We ran TM on Pb_Sb in Hf₂GeSb (R3m) (1 of 13 replaced) and found that its density of states within about 0.4 eV of the Fermi energy is 0.541 states/eV per atom.
When BaPtIrGe₂ (I4̄m2) is calculated with rev-vdW-DF2, the density of states within about 0.4 eV of the Fermi energy is 0.435 states/eV per atom.